Computed values

Formula & Symmetry & Case & Method & Remark & Result \\
\hline
Co2OS & P-6m2 & at 2.5 GPa & BLYP & doubtful & DOS within ~0.2 eV of E$_F$ 0.781 states/eV per atom \\
KTiPCl & R3m & - & GGA-PBEsol & doubtful & DOS within ~0.2 eV of E$_F$ 0.476 states/eV per atom; spin polarization ratio near the Fermi energy 82.92 % \\
AuTlCl4 & C2/m & - & vdW-DF-C09 & doubtful & DOS within ~0.2 eV of E$_F$ 0.229 states/eV per atom \\
Sc$_2$BiTiO$_6$ & No. 155 & under 4 GPa & r²SCAN & doubtful & DOS within ~0.2 eV of E$_F$ 0.159 states/eV per atom; spin polarization ratio near the Fermi energy 94.24 % \\
CuCo & No. 187 & - & LAK & - & DOS within ~0.2 eV of E$_F$ 0.435 states/eV per atom; Fermi-surface average of v$_F$ 5.740 10⁵ m/s; spin polarization ratio near the Fermi energy -39.28 %; highest spin moment of any atom 1.954 μ_B \\
MoW$_2$Ge$_2$Si$_4$ & No. 12 & - & GGA-PBEsol & - & DOS within ~0.2 eV of E$_F$ 0.119 states/eV per atom \\
AlCuNiRu & No. 99 & uniaxial strain ε = +1% along [001] & RPBE & - & DOS within ~0.2 eV of E$_F$ 1.065 states/eV per atom; Fermi-surface average of v$_F$ 2.491 10⁵ m/s; total energy per atom referenced to zero strain 0.358 meV per atom; uniaxial stress σ (positive in tension) 0.843 GPa \\
HfVS3Se & - & sheet & rev-vdW-DF2 & - & DOS within ~0.2 eV of E$_F$ 0.492 states/eV per atom; spin polarization ratio near the Fermi energy 49.44 %; highest spin moment of any atom 0.861 μ_B \\